First-principles data

| compound | space group | case | functional | remark | log10 of the vacancy-to-host-atom ratio at which half of the bromine is trapped at 100 °C | log10 of the vacancy-to-host-atom ratio at which half of the bromine is trapped at 400 °C | log10 of the vacancy-to-host-atom ratio at which half of the bromine is trapped at 800 °C |
|---|---|---|---|---|---|---|---|
| RuSi | Pm-3m | Br trapped at a vacancy of Si | PBEsol on rescaled r2SCAN geometries | not checked against measurements; the small cell strains the interstitial, raising its energy | -87.0 | -47.8 | -29.6 |